First-principles data

LDA predicts that Zr₅CN₄ (space group R3̄m) has a volume of 11.8 A^3/atom.